Simulation summary

[rev-vdW-DF2] fully passivated Si(100)-2×1 with one OH on each dimer atom along one side of the row and one H on each along the other, band of the bend of OH bonded to Si (mixed with the Si-O stretch of OH bonded to Si; motion of the slab's own bonds; the lower in wavenumber of 2 such; one mode per cell) at the reacting site before the step O-H* + O-MoO2Cl* → (O)2MoO2* + HCl (earlier: MoO2Cl2 binds at O-H and loses Cl as HCl), slab model with a cell area of 1.2 nm² (remark: not checked against measurements): infrared intensity I_⊥ (per cell, field perpendicular to the surface plane) = 6.1 km/mol
[DD-PBE0 on HSE06 geometries] ferroelectric orthorhombic HfO2, pair made of an Y atom occupying a Hf lattice site and a La atom occupying a Hf lattice site, charge -1, spin 1/2, about C1 symmetry, nucleus: Hf with 7 O at 2.04 to 2.23 Å, 3.02 Å from the atom with the most spin (remark: this charge is never the stable one; the electron may be partly the host's own; the isotropic part lacks core polarization): isotropic hyperfine coupling constant of ¹⁷⁷Hf = -6.37 MHz, ¹⁷⁷Hf anisotropic hyperfine parameter b (A∥ = a + 2b) = -0.27 MHz